Simulation summary

Formula  System  Theory  Remark  in-plane infrared intensity I$_{x}$ + I$_{y}$ per cell [km/mol]
α-cristobalite SiO$_{2}$(101) with a single-silanol density of 4.9 nm⁻²  band of the Si-O stretch of OH bonded to Si (mixed with the bend of OH bonded to Si; motion of the slab's own bonds; the lower in wavenumber of 2 such; one mode per cell) at the reacting site before the step O-Hf(C5H5)2Cl* + H2O → O-Hf(C5H5)2(OH)* + HCl (earlier: HfCp2Cl2 binds at O-H and loses Cl as HCl), 1.6 nm² surface cell  DFT (PBEsol)  not checked against measurements; rough, from few k-points  68